Simulation summary

With DD-RSH-CAM, we obtain for Na on Al's site in α-Al2O3 [R-3c] a displacement of Na from the lattice site in charge state 0 of 0.14 Å.